[r2SCAN+rVV10] fluorinated wurtzite ZnO(10-10) with 11.9 F per nm², surface O atom (bonded to 3 Zn; 2.7 Å below the adsorbate-free surface's top heavy atom) beside intact adsorbed hexafluoroacetylacetone (enol), surface coverage 0.75 nm⁻² (remark: the surface is metastable, as it has a lower form; at best metastable, as a reacted form is lower; a bond of the surface opens): shortest O–Zn bond length = 1.87 Å, longest O–Zn bond = 1.91 Å